Calculated properties

K2NiF4-type TiSr$_2$O$_4$, +4.5% shear strain between [100] and [001] | mBEEF | total energy per atom referenced to zero strain 6.411 meV per atom | shear stress τ 3.320 GPa
luzonite-type In$_{0.25}$Ga$_{0.75}$N, +2% uniaxial strain along [110], other dimensions held | GFN1-xTB (tight binding) | total energy per atom referenced to zero strain 2.738 meV per atom | stress along the uniaxial loading direction (positive for tension) 3.128 GPa
wurtzite InSb [P63mc], -0.75% uniaxial strain along [0001] | r²SCAN | total energy per atom referenced to zero strain 0.489 meV per atom | stress along the uniaxial loading direction (positive for tension) -0.601 GPa
SnPb$_5$S$_4$Se$_2$ [P-3m1], -1.2% biaxial strain in the (11-20) plane | r²SCAN | total energy per atom referenced to zero strain 2.619 meV per atom | mean in-plane normal stress in the tension-positive convention -1.305 GPa
scheelite ZrGeO$_4$, +1.5% biaxial strain in the (001) plane | r²SCAN | total energy per atom referenced to zero strain 6.826 meV per atom | mean in-plane normal stress in the tension-positive convention 6.827 GPa
CdHOBr [P6$_3$mc], +1.5% biaxial strain in the (0001) plane | vdW-DF2 | total energy per atom referenced to zero strain 1.918 meV per atom | mean in-plane normal stress in the tension-positive convention 1.191 GPa
Sr2CaPbTe4 [P2/m], +1% uniaxial strain along [001] | MACE-MPA-0 (machine-learned potential) | total energy per atom referenced to zero strain 0.545 meV per atom | stress along the uniaxial loading direction (positive for tension) 0.490 GPa
Ag2CuSbTe4 [I-42m], +2% uniaxial strain along [100] | HSE06 | total energy per atom referenced to zero strain 1.031 meV per atom | stress along the uniaxial loading direction (positive for tension) 0.535 GPa
AlGa$_3$N$_3$P [R3m], +2% biaxial strain in the (0001) plane | r²SCAN | total energy per atom referenced to zero strain 11.55 meV per atom | mean in-plane normal stress in the tension-positive convention 6.864 GPa
In$_2$Ca$_2$S$_5$ [P-3m1], +1.6% biaxial strain in the (0001) plane | r2SCAN+D3(BJ)-ATM | total energy per atom referenced to zero strain 3.844 meV per atom | mean in-plane normal stress in the tension-positive convention 1.506 GPa
Mg$_5$CaP$_4$ [P-3m1], +0.8% biaxial strain in the (0001) plane | PBEsol+D3 | total energy per atom referenced to zero strain 1.434 meV per atom | mean in-plane normal stress in the tension-positive convention 1.170 GPa
SrAg2PbCl6 [R-3], +1.5% uniaxial strain along [1-100], other dimensions held | r²SCAN | total energy per atom referenced to zero strain 0.700 meV per atom | stress along the uniaxial loading direction (positive for tension) 0.510 GPa
Au3Cu [Pm-3m], -4.5% uniaxial strain along [111] | EAM (force field) | total energy per atom referenced to zero strain 15.66 meV per atom | stress along the uniaxial loading direction (positive for tension) -7.217 GPa
rock-salt SnSe, -1.2% uniaxial strain along [110] | HSE06 | total energy per atom referenced to zero strain 0.728 meV per atom | stress along the uniaxial loading direction (positive for tension) -0.715 GPa
RbKCaSnO4 [P2/m], +3% biaxial strain in the (001) plane, other dimensions held | GGA-PBEsol | total energy per atom referenced to zero strain 17.45 meV per atom | mean in-plane normal stress in the tension-positive convention 5.747 GPa
As$_2$Se$_3$ [C2/m], -1.5% uniaxial strain along [010] | MACE-MPA-0+D3(BJ) (machine-learned potential) | total energy per atom referenced to zero strain 1.066 meV per atom | stress along the uniaxial loading direction (positive for tension) -0.942 GPa